Computed values

| Compound | Case | Method | Remark | out-of-plane 2D polarization (positive upward) [pC/m] | Electrostatic potential difference (top vacuum minus bottom vacuum) [V] |
|---|---|---|---|---|---|
| an α-In2Se3-type monolayer of Al2Se2Te (Se-Al-Te-Al-Se from the bottom) | relaxed from a polar start, fourfold metal below and sixfold above | HSE06 on r²SCAN+rVV10 geometries | not checked against measurements; another form is lower than the polar one | -15.21 | -1.718 |
| α-In2Se3-type monolayer of GaInS2Se with S-Ga-Se-In-S stacking from the bottom | polar start, lower cation fourfold and upper cation sixfold coordinated, relaxed | HSE06 on r²SCAN+rVV10 geometries | not checked against measurements; another form is lower than the polar one | -14.32 | -1.617 |